a-In–Ga–Zn–O with cation ratio In:Ga:Zn = 2:1:2, O atom (bonded to 4 Zn; 3.47 Å from the defect) at an O vacancy holding one H (charge -1; as H on metal; the missing O was bonded to 1 Ga and 3 Zn; nearest metals Zn at 1.7 Å, Ga at 2.1 Å, Zn at 2.5 Å, Zn at 2.8 Å and In at 2.8 Å) by r2SCAN (remark: not checked against measurements; a learned potential made the glass; it may ionize in a larger cell; metals trap two of the electrons, and in HSE06 such forms are almost never as stable as charge +1; without the cell's charged background, about 0.2 eV higher per unit of positive charge; with the core hole its sign may differ) -> ΔEB(O 1s, initial state) with respect to the pristine-film O average 0.08 eV, initial-state contribution to the O 1s binding energy shift, referenced to the same atom with no defect present -0.08 eV